When Co$_{5}$Ti$_{2}$SiB$_{2}$ (P4/mbm) is calculated with r²SCAN, the DOS at E$_{F}$ is 0.41 per eV per atom.
We ran r2SCAN+rVV10 shifted to the HSE06 gap on CuK$_{5}$As$_{2}$ (R-3m) and found that its index of refraction at 589 nm for light polarized perpendicular to the c-axis is 2.65 and its refractive index n in the crystallographic c direction at λ = 589 nm is 3.40.